Simulation summary

Task: estimate the HSEsol result for Be₂CdTe₅Zn₂ (#119).
Answer: theoretical smallest direct gap 2.279 eV, hole mass (harmonic mean over directions) 0.288 m_e, shear modulus (Hill average) 27.22 GPa, Young's modulus (Hill average) 70.02 GPa, elastic constant C11 95.32 GPa and elastic constant C12 23.92 GPa

Q: What does r2SCAN give for S₃Sc₂ (#11)?
A: The lowest optical phonon at the zone centre (negative if imaginary) is 75.80 cm⁻¹, the mean lattice thermal conductivity at 300 K is 4.758 W/(m K) and the mean lattice thermal conductivity at 300 K with a single isotope of each element is 4.772 W/(m K).

Task: estimate the PBEsol result for Ga₃Hf₂Ir₃Mg₃Ti (#44) (remark: doubtful).
Answer: static dielectric constant 35.7

Task: estimate the r2SCAN result for As₃PPd₂Rb₄ (#6).
Answer: formation energy -0.63 eV per atom